First-principles data

With r2SCAN+rVV10, we obtain for C10H6Br4Cl2CuN2 in C2/c a formation energy of -0.05 eV/atom.
Calculations on CuInO<sub>3</sub> in No. 160 with r2SCAN yield a nearest neighbours (Cu–O) of 1.84 Å and a nearest neighbours (In–O) of 2.16 Å.
With r2SCAN+rVV10, we obtain for KAuI<sub>4</sub> in No. 14 a mean Bader basin volume (K) of 22.5 Å³, a mean Bader basin volume (Au) of 25.8 Å³ and a mean Bader basin volume (I) of 45.8 Å³.
Calculations on CsNpCl<sub>6</sub> in No. 166 with r2SCAN+U yield a formation energy of -1.92 eV/atom.